Computed values

With r2SCAN, we obtain for Sr₄Au₃Al (Pmm2, No. 25) a bulk resistivity times mean free path along the axis where the product is largest of 40.0 ×10⁻¹⁶ Ω m².
Calculations on Ta₂Se (C2/m, No. 12) with r2SCAN yield a bulk resistivity times mean free path along the axis where the product is largest of 28.8 ×10⁻¹⁶ Ω m².
With r2SCAN, we obtain for Sr₂MgAu (Amm2, No. 38) a bulk resistivity times mean free path along the axis where the product is largest of 31.3 ×10⁻¹⁶ Ω m².
With r2SCAN, we obtain for La₃Ga₂ (P4/mbm, No. 127) a bulk resistivity times mean free path along the axis where the product is largest of 31.5 ×10⁻¹⁶ Ω m².
Calculations on NiZn2 (P4/mmm) with r2SCAN yield a bulk resistivity times mean free path along the axis where the product is largest of 15.2 ×10⁻¹⁶ Ω m².
With r2SCAN+rVV10, we obtain for Rb₂BaInSb₂ (Pmc2₁, No. 26) a bulk resistivity times mean free path along the axis where the product is largest of 692 ×10⁻¹⁶ Ω m².
With r2SCAN, we obtain for Nb₁₃Rh₃ (Amm2, No. 38) a bulk resistivity times mean free path along the axis where the product is largest of 12.4 ×10⁻¹⁶ Ω m².
With r2SCAN, we obtain for Y₂TaNi₉ (P4/mmm, No. 123) a bulk resistivity times mean free path along the axis where the product is largest of 39.5 ×10⁻¹⁶ Ω m².
Calculations on La₂Rh₃CuSn₄ (P-4m2, No. 115) with r2SCAN yield a bulk resistivity times mean free path along the axis where the product is largest of 32.5 ×10⁻¹⁶ Ω m².
With r2SCAN, we obtain for Ru₂MnAl (P4/mmm, No. 123) a bulk resistivity times mean free path along the axis where the product is largest of 30.8 ×10⁻¹⁶ Ω m².
With r2SCAN, we obtain for Sc₂Mg₃Ni₂ (Cmmm, No. 65) a bulk resistivity times mean free path along the axis where the product is largest of 16.2 ×10⁻¹⁶ Ω m².
Calculations on La₃SeS₃ (R-3, No. 148) with r2SCAN+rVV10 yield a bulk resistivity times mean free path along the axis where the product is largest of 45.5 ×10⁻¹⁶ Ω m².